DFT results

At the DFT (r2SCAN) level, boron diffusing interstitially in platinum (Fm$\bar{3}$m) (remark: this method missed its lab check on diffusivities; run without spin, though r2SCAN would give the crystal moments) shows a migration barrier for 3D diffusion without ZPE correction of 1.22 eV and a ZPE-corrected migration barrier for 3D diffusion of 1.20 eV.

At the DFT (r2SCAN) level, chlorine diffusing interstitially in scandium trialuminide (Pm$\bar{3}$m) (remark: not checked against measurements) shows a migration barrier for 3D diffusion without ZPE correction of 0.50 eV and a ZPE-corrected migration barrier for 3D diffusion of 0.51 eV.

According to r²SCAN+rVV10 on rescaled r²SCAN geometries, fluorine diffusing interstitially in Mo$_3$Al (Pm$\bar{3}$n) (remark: not checked against measurements) has a migration barrier for 3D diffusion without ZPE correction of 0.41 eV and a ZPE-corrected 3D migration barrier (ZPE from r2SCAN) of 0.39 eV.

At the PBEsol on rescaled r²SCAN geometries level, N migration by the interstitial mechanism in IrSi (Pnma) (remark: not checked against measurements; reaching this path from the most stable site may cost more) shows a migration barrier for 3D diffusion without ZPE correction of 1.56 eV and a ZPE-corrected 3D migration barrier (ZPE from r2SCAN) of 1.51 eV.